First-principles data

BaCd2SrZn2 in P-3m1 by r²SCAN => Drude plasma energy (mean over directions) 4.688 eV, Drude plasma energy (in the basal plane) 5.231 eV, Drude plasma energy (along c) 3.347 eV, resistivity times mean free path, ρλ (mean over directions) 12.60 10⁻¹⁶ Ω m², resistivity times mean free path, ρλ (in the basal plane) 10.27 10⁻¹⁶ Ω m², resistivity times mean free path, ρλ (along c) 23.01 10⁻¹⁶ Ω m²
AgCaYZn in F-43m by GGA-PBEsol => Drude plasma energy (mean over directions) 4.552 eV, resistivity times mean free path, ρλ (mean over directions) 13.36 10⁻¹⁶ Ω m², Poisson's ratio (Hill average) 0.287, longitudinal speed of sound in a polycrystal 4.123 km/s, transverse speed of sound in a polycrystal 2.253 km/s, elastic Debye temperature 263.6 K
Ag2CuIn in I4/mmm by GGA-PBEsol => Drude plasma energy (mean over directions) 8.600 eV, Drude plasma energy (in the basal plane) 8.593 eV, Drude plasma energy (along c) 8.614 eV, resistivity times mean free path, ρλ (mean over directions) 8.620 10⁻¹⁶ Ω m², resistivity times mean free path, ρλ (in the basal plane) 8.555 10⁻¹⁶ Ω m², resistivity times mean free path, ρλ (along c) 8.752 10⁻¹⁶ Ω m²
AuPt2Y2 in Immm by r²SCAN => Drude plasma energy (mean over directions) 3.805 eV, resistivity times mean free path, ρλ (mean over directions) 20.99 10⁻¹⁶ Ω m²
B2Co3Y in P6/mmm, constrained to the ScCo3B2 lattice by GGA-PBEsol (remark: doubtful) => Drude plasma energy (mean over directions) 4.790 eV, Drude plasma energy (along c) 7.449 eV, resistivity times mean free path, ρλ (mean over directions) 10.06 10⁻¹⁶ Ω m², resistivity times mean free path, ρλ (along c) 4.329 10⁻¹⁶ Ω m²
ZrRuCoGa in F-43m by GGA-PBEsol (remark: doubtful) => Drude plasma energy (mean over directions) 1.572 eV
AlN2Ti2V in Imm2 by r²SCAN => Drude plasma energy (mean over directions) 2.965 eV, resistivity times mean free path, ρλ (mean over directions) 15.66 10⁻¹⁶ Ω m²
In2Pt in I4/mcm, constrained to the RhIn2 lattice by GGA-PBEsol => Drude plasma energy (mean over directions) 6.429 eV, Drude plasma energy (in the basal plane) 6.784 eV, Drude plasma energy (along c) 5.653 eV, resistivity times mean free path, ρλ (mean over directions) 10.61 10⁻¹⁶ Ω m², resistivity times mean free path, ρλ (in the basal plane) 10.39 10⁻¹⁶ Ω m², resistivity times mean free path, ρλ (along c) 11.07 10⁻¹⁶ Ω m²
ordered MoSi0.5Ge1.5 in Cm by r²SCAN => Drude plasma energy (mean over directions) 2.121 eV, resistivity times mean free path, ρλ (mean over directions) 63.48 10⁻¹⁶ Ω m²
NY3Zn in Pm-3m by r²SCAN => Drude plasma energy (mean over directions) 1.730 eV, resistivity times mean free path, ρλ (mean over directions) 42.81 10⁻¹⁶ Ω m², Poisson's ratio (Hill average) 0.199, longitudinal speed of sound in a polycrystal 5.722 km/s, transverse speed of sound in a polycrystal 3.506 km/s, elastic Debye temperature 413.6 K
Mg2Cu3Sb in P-3m1 by GGA-PBEsol => Drude plasma energy (mean over directions) 6.045 eV, Drude plasma energy (in the basal plane) 5.814 eV, Drude plasma energy (along c) 6.481 eV, resistivity times mean free path, ρλ (mean over directions) 11.92 10⁻¹⁶ Ω m², resistivity times mean free path, ρλ (in the basal plane) 12.49 10⁻¹⁶ Ω m², resistivity times mean free path, ρλ (along c) 10.93 10⁻¹⁶ Ω m²
ordered GaTe0.5Se0.5 in R-3m, under +3% shear between [11-20] and [1-100] by GGA-PBEsol (remark: doubtful: the differences between the cells may be largely numerical noise or rounding) => Drude plasma energy (mean over directions) 7.387 eV, resistivity times mean free path, ρλ (mean over directions) 10.04 10⁻¹⁶ Ω m²